DFT results

With r2SCAN+SOC, we obtain for negative charge carriers (e⁻) in TiNiGe (Pnma) (remark: The undoped crystal's own electrons and holes change the coefficient by 10 μV/K or more up to 10²⁰ per cm³ at 300 K, up to 10²¹ at 600 K and up to 10²¹ at 900 K, and the second set's often at heavier doping and lower temperature too. Those values hang on the overlap, and on giving electrons and holes the same relaxation time. HSE06 gives these bands no gap) a Seebeck coefficient α for a doping density of 1e+18/cm³ at 300 K of -27 uV/K, a Seebeck coefficient α for a doping density of 1e+19/cm³ at 300 K of -28 uV/K, a Seebeck coefficient α for a doping density of 1e+20/cm³ at 300 K of -31 uV/K and a Seebeck coefficient α for a doping density of 1e+21/cm³ at 300 K of -47 uV/K.
With HSE06+SOC, we obtain for free holes in ordered MoSe$_{1.5}$S$_{0.5}$ (P3m1) a Seebeck coefficient α for a doping density of 1e+18/cm³ at 300 K of 474 uV/K, a Seebeck coefficient α for a doping density of 1e+19/cm³ at 300 K of 279 uV/K, a Seebeck coefficient α for a doping density of 1e+20/cm³ at 300 K of 111 uV/K and a Seebeck coefficient α for a doping density of 1e+21/cm³ at 300 K of 33 uV/K.
With r2SCAN+SOC, we obtain for negative charge carriers (e⁻) in ordered Mg$_{0.6}$Hg$_{0.4}$Se (I-4m2) a Seebeck coefficient α for a doping density of 1e+18/cm³ at 300 K of -258 uV/K, a Seebeck coefficient α for a doping density of 1e+19/cm³ at 300 K of -99 uV/K and a Seebeck coefficient α for a doping density of 1e+20/cm³ at 300 K of -28 uV/K.
With HSE06+SOC, we obtain for free holes in MgIn$_{2}$O$_{4}$ (P4$_{1}$22) a Seebeck coefficient α for a doping density of 1e+18/cm³ at 300 K of 756 uV/K, a Seebeck coefficient α for a doping density of 1e+19/cm³ at 300 K of 558 uV/K, a Seebeck coefficient α for a doping density of 1e+20/cm³ at 300 K of 360 uV/K and a Seebeck coefficient α for a doping density of 1e+21/cm³ at 300 K of 170 uV/K.
Calculations on negative charge carriers (e⁻) in LiTcO$_{4}$·3H$_{2}$O (P6$_{3}$mc) with HSE06+SOC (remark: The electrons are so heavy that they may hop rather than move in bands, which the calculation assumes) yield a Seebeck coefficient α for a doping density of 1e+18/cm³ at 300 K of -890 uV/K, a Seebeck coefficient α for a doping density of 1e+19/cm³ at 300 K of -691 uV/K, a Seebeck coefficient α for a doping density of 1e+20/cm³ at 300 K of -493 uV/K and a Seebeck coefficient α for a doping density of 1e+21/cm³ at 300 K of -293 uV/K.
With r2SCAN+SOC, we obtain for electrons in Mg2ScNbN4 (P2/m) (remark: The undoped crystal's own electrons and holes change the coefficient by 10 μV/K or more up to 10¹⁸ per cm³ at 600 K and up to 10¹⁹ at 900 K, and the second set's often at heavier doping and lower temperature too. Those values hang on the gap, and on giving electrons and holes the same relaxation time. r2SCAN usually makes a gap too narrow. HSE06 gives these bands a gap of 1.08 eV) a Seebeck coefficient α for a doping density of 1e+18/cm³ at 300 K of -381 uV/K, a Seebeck coefficient α for a doping density of 1e+19/cm³ at 300 K of -195 uV/K and a Seebeck coefficient α for a doping density of 1e+20/cm³ at 300 K of -68 uV/K.
Calculations on holes in CsAu2F7 (C2/c) with HSE06+SOC (remark: The holes are so heavy that they may hop rather than move in bands, which the calculation assumes) yield a Seebeck coefficient α for a doping density of 1e+18/cm³ at 300 K of 706 uV/K, a Seebeck coefficient α for a doping density of 1e+19/cm³ at 300 K of 508 uV/K, a Seebeck coefficient α for a doping density of 1e+20/cm³ at 300 K of 311 uV/K and a Seebeck coefficient α for a doping density of 1e+21/cm³ at 300 K of 125 uV/K.
Calculations on negative charge carriers (e⁻) in andalusite (Al$_{2}$SiO$_{5}$) with HSE06+SOC yield a Seebeck coefficient α for a doping density of 1e+18/cm³ at 300 K of -393 uV/K, a Seebeck coefficient α for a doping density of 1e+19/cm³ at 300 K of -203 uV/K and a Seebeck coefficient α for a doping density of 1e+20/cm³ at 300 K of -63 uV/K.
With r2SCAN+SOC, we obtain for free holes in Al$_{2}$SnO$_{5}$ (Cmcm) a Seebeck coefficient α for a doping density of 1e+18/cm³ at 300 K of 775 uV/K, a Seebeck coefficient α for a doping density of 1e+19/cm³ at 300 K of 576 uV/K, a Seebeck coefficient α for a doping density of 1e+20/cm³ at 300 K of 379 uV/K and a Seebeck coefficient α for a doping density of 1e+21/cm³ at 300 K of 187 uV/K.
With r2SCAN+SOC, we obtain for holes in BaLaMgSbO6 (F-43m) a Seebeck coefficient α for a doping density of 1e+18/cm³ at 300 K of 737 uV/K, a Seebeck coefficient α for a doping density of 1e+19/cm³ at 300 K of 538 uV/K, a Seebeck coefficient α for a doping density of 1e+20/cm³ at 300 K of 342 uV/K and a Seebeck coefficient α for a doping density of 1e+21/cm³ at 300 K of 154 uV/K.
Calculations on holes in Zn3GeF8 (Cm) with r2SCAN+SOC yield a Seebeck coefficient α for a doping density of 1e+18/cm³ at 300 K of 679 uV/K, a Seebeck coefficient α for a doping density of 1e+19/cm³ at 300 K of 480 uV/K, a Seebeck coefficient α for a doping density of 1e+20/cm³ at 300 K of 282 uV/K and a Seebeck coefficient α for a doping density of 1e+21/cm³ at 300 K of 91 uV/K.
Calculations on electrons in ZnBeSe2 (P-4m2) with r2SCAN+SOC yield a Seebeck coefficient α for a doping density of 1e+18/cm³ at 300 K of -346 uV/K, a Seebeck coefficient α for a doping density of 1e+19/cm³ at 300 K of -180 uV/K, a Seebeck coefficient α for a doping density of 1e+20/cm³ at 300 K of -100 uV/K and a Seebeck coefficient α for a doping density of 1e+21/cm³ at 300 K of -44 uV/K.
Calculations on holes in BaAl2O4 (P6322) with r2SCAN+SOC yield a Seebeck coefficient α for a doping density of 1e+18/cm³ at 300 K of 780 uV/K, a Seebeck coefficient α for a doping density of 1e+19/cm³ at 300 K of 582 uV/K, a Seebeck coefficient α for a doping density of 1e+20/cm³ at 300 K of 383 uV/K and a Seebeck coefficient α for a doping density of 1e+21/cm³ at 300 K of 186 uV/K.
With r2SCAN+SOC, we obtain for free holes in BaGeTeO$_{6}$ (P312) a Seebeck coefficient α for a doping density of 1e+18/cm³ at 300 K of 786 uV/K, a Seebeck coefficient α for a doping density of 1e+19/cm³ at 300 K of 588 uV/K, a Seebeck coefficient α for a doping density of 1e+20/cm³ at 300 K of 390 uV/K and a Seebeck coefficient α for a doping density of 1e+21/cm³ at 300 K of 195 uV/K.
Calculations on negative charge carriers (e⁻) in Ca$_{2}$RhTaO$_{6}$ (P2$_{1}$/c) with r2SCAN+SOC yield a Seebeck coefficient α for a doping density of 1e+18/cm³ at 300 K of -604 uV/K, a Seebeck coefficient α for a doping density of 1e+19/cm³ at 300 K of -410 uV/K, a Seebeck coefficient α for a doping density of 1e+20/cm³ at 300 K of -236 uV/K and a Seebeck coefficient α for a doping density of 1e+21/cm³ at 300 K of -76 uV/K.
Calculations on free holes in Cu$_{2}$ZnSnTe$_{2}$Se$_{2}$ (C2) with HSE06+SOC yield a Seebeck coefficient α for a doping density of 1e+18/cm³ at 300 K of 421 uV/K, a Seebeck coefficient α for a doping density of 1e+19/cm³ at 300 K of 236 uV/K, a Seebeck coefficient α for a doping density of 1e+20/cm³ at 300 K of 100 uV/K and a Seebeck coefficient α for a doping density of 1e+21/cm³ at 300 K of 37 uV/K.
Calculations on electrons in ZrCu2P2 (P-3m1) with HSE06+SOC yield a Seebeck coefficient α for a doping density of 1e+18/cm³ at 300 K of -2 uV/K, a Seebeck coefficient α for a doping density of 1e+19/cm³ at 300 K of -2 uV/K, a Seebeck coefficient α for a doping density of 1e+20/cm³ at 300 K of -3 uV/K and a Seebeck coefficient α for a doping density of 1e+21/cm³ at 300 K of -5 uV/K.
Calculations on negative charge carriers (e⁻) in Mg$_{2}$CdSe$_{3}$ (Cc) with HSE06+SOC yield a Seebeck coefficient α for a doping density of 1e+18/cm³ at 300 K of -282 uV/K, a Seebeck coefficient α for a doping density of 1e+19/cm³ at 300 K of -112 uV/K and a Seebeck coefficient α for a doping density of 1e+20/cm³ at 300 K of -29 uV/K.
With r2SCAN+SOC, we obtain for negative charge carriers (e⁻) in Tl$_{2}$SiS$_{3}$ (P-1) a Seebeck coefficient α for a doping density of 1e+18/cm³ at 300 K of -591 uV/K, a Seebeck coefficient α for a doping density of 1e+19/cm³ at 300 K of -393 uV/K, a Seebeck coefficient α for a doping density of 1e+20/cm³ at 300 K of -202 uV/K and a Seebeck coefficient α for a doping density of 1e+21/cm³ at 300 K of -53 uV/K.
With r2SCAN+SOC, we obtain for free holes in In$_{2}$ZrBr$_{6}$ (P4/mnc) a Seebeck coefficient α for a doping density of 1e+18/cm³ at 300 K of 596 uV/K, a Seebeck coefficient α for a doping density of 1e+19/cm³ at 300 K of 398 uV/K, a Seebeck coefficient α for a doping density of 1e+20/cm³ at 300 K of 208 uV/K and a Seebeck coefficient α for a doping density of 1e+21/cm³ at 300 K of 52 uV/K.
With r2SCAN+SOC, we obtain for free holes in kaolinite Al$_{2}$Si$_{2}$O$_{5}$(OH)$_{4}$ (remark: The holes are so heavy that they may hop rather than move in bands, which the calculation assumes) a Seebeck coefficient α for a doping density of 1e+18/cm³ at 300 K of 774 uV/K, a Seebeck coefficient α for a doping density of 1e+19/cm³ at 300 K of 575 uV/K, a Seebeck coefficient α for a doping density of 1e+20/cm³ at 300 K of 377 uV/K and a Seebeck coefficient α for a doping density of 1e+21/cm³ at 300 K of 175 uV/K.
Calculations on electrons in K2NaAlF6 (Fm-3m) with r2SCAN+SOC yield a Seebeck coefficient α for a doping density of 1e+18/cm³ at 300 K of -414 uV/K, a Seebeck coefficient α for a doping density of 1e+19/cm³ at 300 K of -222 uV/K and a Seebeck coefficient α for a doping density of 1e+20/cm³ at 300 K of -73 uV/K.
With r2SCAN+SOC, we obtain for electrons in Li2O2 (Immm) a Seebeck coefficient α for a doping density of 1e+18/cm³ at 300 K of -603 uV/K, a Seebeck coefficient α for a doping density of 1e+19/cm³ at 300 K of -406 uV/K, a Seebeck coefficient α for a doping density of 1e+20/cm³ at 300 K of -218 uV/K and a Seebeck coefficient α for a doping density of 1e+21/cm³ at 300 K of -80 uV/K.
Calculations on free holes in MoO$_{3}$ (Cmcm) with HSE06+SOC yield a Seebeck coefficient α for a doping density of 1e+18/cm³ at 300 K of 673 uV/K, a Seebeck coefficient α for a doping density of 1e+19/cm³ at 300 K of 475 uV/K, a Seebeck coefficient α for a doping density of 1e+20/cm³ at 300 K of 276 uV/K and a Seebeck coefficient α for a doping density of 1e+21/cm³ at 300 K of 87 uV/K.
Calculations on negative charge carriers (e⁻) in LaAsP$_{4}$ (P2$_{1}$/m) with HSE06+SOC yield a Seebeck coefficient α for a doping density of 1e+18/cm³ at 300 K of -397 uV/K, a Seebeck coefficient α for a doping density of 1e+19/cm³ at 300 K of -206 uV/K and a Seebeck coefficient α for a doping density of 1e+20/cm³ at 300 K of -64 uV/K.
With r2SCAN+SOC, we obtain for free holes in inverse spinel Mg$_{2}$SnO$_{4}$ (Imma) a Seebeck coefficient α for a doping density of 1e+18/cm³ at 300 K of 807 uV/K, a Seebeck coefficient α for a doping density of 1e+19/cm³ at 300 K of 608 uV/K, a Seebeck coefficient α for a doping density of 1e+20/cm³ at 300 K of 410 uV/K and a Seebeck coefficient α for a doping density of 1e+21/cm³ at 300 K of 211 uV/K.
With r2SCAN+SOC, we obtain for electrons in Pr2BiN (P4/nmm) (remark: The undoped crystal's own electrons and holes change the coefficient by 10 μV/K or more up to 10²⁰ per cm³ at 300 K, up to 10²⁰ at 600 K and up to 10²¹ at 900 K, and the second set's often at heavier doping and lower temperature too. Those values, of which some even have their sign reversed, hang on the overlap, and on giving electrons and holes the same relaxation time. r2SCAN can close a real gap. In the DFT code and without spin-orbit coupling, HSE06 gives these bands no gap) a Seebeck coefficient α for a doping density of 1e+18/cm³ at 300 K of 7 uV/K, a Seebeck coefficient α for a doping density of 1e+19/cm³ at 300 K of 7 uV/K, a Seebeck coefficient α for a doping density of 1e+20/cm³ at 300 K of 5 uV/K and a Seebeck coefficient α for a doping density of 1e+21/cm³ at 300 K of -26 uV/K.
With r2SCAN+SOC, we obtain for free holes in ZnGeAs$_{2}$ (P-4m2) (remark: The undoped crystal's own electrons and holes change the coefficient by 10 μV/K or more up to 10²⁰ per cm³ at 300 K, up to 10²⁰ at 600 K and up to 10²⁰ at 900 K, and the second set's often at heavier doping and lower temperature too. Those values, of which some even have their sign reversed, hang on the overlap, and on giving electrons and holes the same relaxation time. r2SCAN can close a real gap) a Seebeck coefficient α for a doping density of 1e+18/cm³ at 300 K of 1 uV/K, a Seebeck coefficient α for a doping density of 1e+19/cm³ at 300 K of 6 uV/K, a Seebeck coefficient α for a doping density of 1e+20/cm³ at 300 K of 38 uV/K and a Seebeck coefficient α for a doping density of 1e+21/cm³ at 300 K of 36 uV/K.
Calculations on negative charge carriers (e⁻) in Ag$_{3}$SbS$_{4}$ (I-42m) with HSE06+SOC yield a Seebeck coefficient α for a doping density of 1e+18/cm³ at 300 K of -275 uV/K, a Seebeck coefficient α for a doping density of 1e+19/cm³ at 300 K of -110 uV/K and a Seebeck coefficient α for a doping density of 1e+20/cm³ at 300 K of -31 uV/K.
Calculations on free holes in IrSiS (P2$_{1}$/c) with r2SCAN+SOC (remark: The undoped crystal's own electrons and holes change the coefficient by 10 μV/K or more up to 10¹⁸ per cm³ at 900 K, and the second set's often at heavier doping and lower temperature too. Those values hang on the gap, and on giving electrons and holes the same relaxation time. r2SCAN usually makes a gap too narrow. HSE06 gives these bands a gap of 1.75 eV) yield a Seebeck coefficient α for a doping density of 1e+18/cm³ at 300 K of 464 uV/K, a Seebeck coefficient α for a doping density of 1e+19/cm³ at 300 K of 279 uV/K, a Seebeck coefficient α for a doping density of 1e+20/cm³ at 300 K of 155 uV/K and a Seebeck coefficient α for a doping density of 1e+21/cm³ at 300 K of 70 uV/K.
With r2SCAN+SOC, we obtain for free holes in M-LiTa$_{3}$O$_{8}$ a Seebeck coefficient α for a doping density of 1e+18/cm³ at 300 K of 636 uV/K, a Seebeck coefficient α for a doping density of 1e+19/cm³ at 300 K of 439 uV/K, a Seebeck coefficient α for a doping density of 1e+20/cm³ at 300 K of 248 uV/K and a Seebeck coefficient α for a doping density of 1e+21/cm³ at 300 K of 100 uV/K.
With r2SCAN+SOC, we obtain for negative charge carriers (e⁻) in Cu$_{3}$NbO$_{4}$ (I-42m) (remark: The undoped crystal's own electrons and holes change the coefficient by 10 μV/K or more up to 10¹⁹ per cm³ at 300 K, up to 10²⁰ at 600 K and up to 10²⁰ at 900 K, and the second set's often at heavier doping and lower temperature too. Those values hang on the overlap, and on giving electrons and holes the same relaxation time. r2SCAN can close a real gap. HSE06 gives these bands a gap of 1.35 eV) a Seebeck coefficient α for a doping density of 1e+18/cm³ at 300 K of -40 uV/K, a Seebeck coefficient α for a doping density of 1e+19/cm³ at 300 K of -46 uV/K and a Seebeck coefficient α for a doping density of 1e+20/cm³ at 300 K of -65 uV/K.